{"formula": "FeTl3Na3O8", "sg": "C2/m, no. 12", "xc": "r2SCAN meta-GGA", "mean Bader charge (Na) [e]": 0.88, "mean Bader charge (Tl) [e]": 1.53, "mean Bader charge (Fe) [e]": 1.88, "mean Bader charge (O) [e]": -1.14}